1. the aqueous cleavage of the Si-O bond of Si(OH)3-OCH3 (a cluster model of deposited SiO2) by acid hydrolysis with H3O⁺, 3 further explicit waters, etchant at 1 mol/L, associative path: DLPNO-CCSD(T)/CBS//B3LYP-D4 plus ωB97M-V/SMD solvation (remark: this method missed its lab check; probably too high, as the hydronium must stay beside the bond) effective activation Gibbs energy at 25 °C (maximum rise above the lowest preceding minimum, reactants included) 71.4 kJ mol⁻¹, log10 of the reaction rate per bond in 1/s from the Eyring equation at 25 °C with 1 M etchant 0.3
2. silicon nitride wet-etch step in which water, aided by H3PO4, cleaves the Si–N bond of Si(NH2)2-NH in the ring cluster model Si(NH2)2NH(SiH2NH)2 in aqueous solution, 3 additional explicit water molecules, 1 M etchant, associative mechanism: ωB97M-V/SMD//B3LYP-D4 (remark: this method missed its lab check; another path, with a much lower barrier, may be taken instead; ωB97M-V's Si-N barriers are far below those from measured etch rates) effective activation Gibbs energy at 25 °C (maximum rise above the lowest preceding minimum, reactants included) 42.6 kJ mol⁻¹, log10 of the reaction rate per bond in 1/s from the Eyring equation at 25 °C with 1 M etchant 5.3, log10 of the bimolecular Eyring rate constant per bond (L mol⁻¹ s⁻¹, 25 °C, dilute limit) 8.3
3. silicon nitride wet-etch step in which aqueous H3O⁺ breaks the Si-N bond of the model cluster Si(OH)3-NH2 by acid hydrolysis, 6 additional explicit water molecules, 1 M etchant, associative mechanism: ωB97M-V/C-PCM//B3LYP-D4 (remark: this method missed its lab check; ωB97M-V's Si-N barriers are far below those from measured etch rates) effective activation Gibbs energy at 25 °C (maximum rise above the lowest preceding minimum, reactants included) 25.0 kJ mol⁻¹, log10 of the reaction rate per bond in 1/s from the Eyring equation at 25 °C with 1 M etchant 8.4
4. the aqueous oxidation of the Si-Si bond of SiH2(OH)-SiH2SiH3 (a cluster model of silicon) by HO2⁻, 3 further explicit waters, etchant at 1 mol/L, multistep oxidation: r2SCAN-D4/SMD//B3LYP-D4 (remark: this method missed its lab check) effective activation Gibbs energy at 25 °C (maximum rise above the lowest preceding minimum, reactants included) 30.0 kJ mol⁻¹, log10 of the reaction rate per bond in 1/s from the Eyring equation at 25 °C with 1 M etchant 7.5
5. Si-H bond cleavage in Si(GeH3)2(SiH3)-H (SiGe cluster model) by aqueous OH⁻, 3 additional explicit water molecules, 1 M etchant, associative mechanism: PBE0-D3(BJ)/SMD//B3LYP-D4 (remark: this method missed its lab check) effective activation Gibbs energy at 25 °C (maximum rise above the lowest preceding minimum, reactants included) 77.3 kJ mol⁻¹, log10 of the reaction rate per bond in 1/s from the Eyring equation at 25 °C with 1 M etchant -0.8
6. cleavage of the Si–Br bond in Si(SiH3)3–Br (a cluster model of halogen-etched silicon) by HF in aqueous solution, no further explicit waters, etchant at 1 mol/L, direct path with no adduct: LC-ωPBE-D3(BJ)/SMD//B3LYP-D4 (remark: this method missed its lab check) effective activation Gibbs energy at 25 °C (maximum rise above the lowest preceding minimum, reactants included) 164.6 kJ mol⁻¹, log10 of the reaction rate per bond in 1/s from the Eyring equation at 25 °C with 1 M etchant -16.0
7. F⁻-assisted hydrolysis of the Si–Ge bond in Si(GeH3)(OH)2-GeH3 (SiGe cluster model) in aqueous solution, explicit solvation by 3 extra waters, 1 molar etchant, direct channel, not via an adduct: r2SCAN-D4/SMD//B3LYP-D4 (remark: this method missed its lab check; ωB97M-V's barriers for Ge and SiGe are far above those from measured etch rates) effective activation Gibbs energy at 25 °C (maximum rise above the lowest preceding minimum, reactants included) 53.1 kJ mol⁻¹, log10 of the reaction rate per bond in 1/s from the Eyring equation at 25 °C with 1 M etchant 3.5
8. reaction in water in which HF, acting with HCl, cleaves the Si–O bond of a Si(OSiH3)(OH)2-OSiH3 cluster used to model SiO2, with 3 extra waters treated explicitly, 1 mol L⁻¹ preassembled etchant, via an associative path other than the lowest path identified: ωB97M-V/SMD//B3LYP-D4 (remark: this method missed its lab check) effective activation Gibbs energy at 25 °C (maximum rise above the lowest preceding minimum, reactants included) 61.9 kJ mol⁻¹
9. aqueous cleavage of the Ga-O bond of Ga(OH)2(H2O)-OGa(OH)2(H2O) (a cluster model of Ga2O3) by oxalic acid, 3 additional explicit waters, etchant concentration 1 mol L⁻¹, via initial coordination of the entering ligand to the metal, not the lowest route located: PBE0-D3(BJ)/SMD//B3LYP-D4 (remark: this method missed its lab check; rough, as a constrained structure stands in for a saddle; the metal has fewer neighbors than in many solids, so may react far more easily than its film; the metal may hold too few waters; ωB97M-V's barriers on metals are below measured ones; forms with a further bridge, which can be much lower, were left out) effective activation Gibbs energy at 25 °C (maximum rise above the lowest preceding minimum, reactants included) 54.3 kJ mol⁻¹
10. OH⁻ attack on a Si(OH)2F-OSiH3 cluster representing SiO2 with Si–O bond rupture in aqueous medium, 1 further explicit water, etchant at 1 mol/L, associative path: ωB97M-V/C-PCM//B3LYP-D4 (remark: this method missed its lab check; with so few waters the separated reactants lie too high, so the etchant seems too reactive) effective activation Gibbs energy at 25 °C (maximum rise above the lowest preceding minimum, reactants included) 43.6 kJ mol⁻¹, log10 of the reaction rate per bond in 1/s from the Eyring equation at 25 °C with 1 M etchant 5.2
11. aqueous Si–N cleavage of the Si(NH2)3-NH2 cluster model of SiN_x with water as the reactant and H2SO4 as the promoter, 3 additional explicit water molecules, 1 M preassociated etchant, associative pathway: PBE0-D3(BJ)/SMD//B3LYP-D4 (remark: this method missed its lab check; ωB97M-V's Si-N barriers are far below those from measured etch rates) Gibbs free energy barrier at 25 °C (largest rise from the reactants or any preceding minimum, including off-path minima) 45.7 kJ mol⁻¹, log10 of the reaction rate per bond in 1/s from the Eyring equation at 25 °C with the preassociated etchant complex at 1 M 4.8
12. the aqueous cleavage of the In-P bond of In(OH)2(H2O)-PH2 (a cluster model of InP) by HF, no further explicit waters, etchant at 1 mol/L, a path on which the metal first binds the new group: PBE0-D3(BJ)/SMD//B3LYP-D4 (remark: this method missed its lab check; the metal has fewer neighbors than in many solids, so may react far more easily than its film; the metal may hold too few waters; ωB97M-V's barriers on metals are below measured ones) Gibbs free energy barrier at 25 °C (largest rise from the reactants or any preceding minimum, including off-path minima) 95.3 kJ mol⁻¹, log10 of the reaction rate per bond in 1/s from the Eyring equation at 25 °C with 1 M etchant -3.9
13. aqueous oxidation of the Si-Si bond of Si(OH)3-SiH2BH3⁻ (a cluster model of boron-doped silicon) by H2O2, stepwise oxidative pathway, 1 M etchant, 3 added explicit waters: ωB97M-V/C-PCM//B3LYP-D4 (remark: this method missed its lab check; a lower path may exist) effective activation Gibbs energy at 25 °C (maximum rise above the lowest preceding minimum, reactants included) 130.4 kJ mol⁻¹, log10 of the reaction rate per bond in 1/s from the Eyring equation at 25 °C with 1 M etchant -10.1
14. aqueous Si–N cleavage of the Si(NHSiH3)3-NH2 cluster model of SiN_x with water as the reactant and HF as the promoter, 3 additional explicit H₂O, etchant at 1 mol L⁻¹, alternative pathway (associative) rather than the lowest found: ωB97M-V/C-PCM//B3LYP-D4 (remark: this method missed its lab check; ωB97M-V's Si-N barriers are far below those from measured etch rates) effective activation Gibbs energy at 25 °C (maximum rise above the lowest preceding minimum, reactants included) 85.4 kJ mol⁻¹
15. the aqueous cleavage of the Si-O bond of SiF3-OSi(OH)2F (a cluster model of SiO2) by OH⁻, 3 further explicit waters, etchant at 1 mol/L, an alternative to the lowest path found, associative path: ωB97M-V/C-PCM//B3LYP-D4 (remark: this method missed its lab check; the vibrations don't confirm a saddle) effective activation Gibbs energy at 25 °C (maximum rise above the lowest preceding minimum, reactants included) 78.0 kJ mol⁻¹
16. Si–F bond-breaking reaction of SiF3-F with H3PO4 in water, 3 additional explicit water molecules, 1 M etchant, associative mechanism: ωB97M-V/C-PCM//B3LYP-D4 (remark: this method missed its lab check) effective activation Gibbs energy at 25 °C (maximum rise above the lowest preceding minimum, reactants included) 55.7 kJ mol⁻¹, log10 of the reaction rate per bond in 1/s from the Eyring equation at 25 °C with 1 M etchant 3.0